## reaction Ru(EtCp)(dmpd)* → Ru(dmpd)* + (EtCp)* on Ru(0001) precovered with 3.8 NH per nm², 1.59 nm² cell, dmpd: 2,4-dimethylpentadienyl
optB88-vdW//rev-vdW-DF2 results
remark: the same calculation in rev-vdW-DF2 missed its lab check on clean surfaces' barriers; the saddle is mainly another motion than the bond's breaking; the clean surface's value is doubtful
energy of the transition state less that on the clean surface, both relative to the gas: 0.74 eV

## elementary step MoCl₄* → MoCl₃* + Cl* on Cl-covered Mo(110) with 8.0 preadsorbed Cl atoms per nm², supercell area of 1.12 nm²
r2SCAN+rVV10//rev-vdW-DF2 results
remark: the same calculation in rev-vdW-DF2 missed its lab check on clean surfaces' barriers; the barrier may be far too high, as the path may not begin at the reactant's lowest pose
energy of the transition state less that on the clean surface, both relative to the gas: 5.56 eV